First-principles data

When solid Cr(C10H12O2)(CO)3 (C10H12O2 has SMILES CC1(c2ccccc2)OCCO1) (molecular crystal, space group P-1, 2 formula units per primitive cell) is calculated with rev-vdW-DF2, the d_avg(Cr–C) is 2.091 Å, the shortest intermolecular d(O···H) is 2.37 Å, the shortest intermolecular d(C···H) is 2.65 Å, the shortest intermolecular d(O···C) is 3.16 Å and the shortest intermolecular d(Cr···O) is 4.10 Å.